hcp Co (space group P63/mmc), vanadium (V, which isn't a vacancy) on Co's site
functional: DFT-PBEsol
local moment of the impurity atom: -1.0 Bohr magnetons
defect-induced change in total magnetic moment: -5.4 Bohr magnetons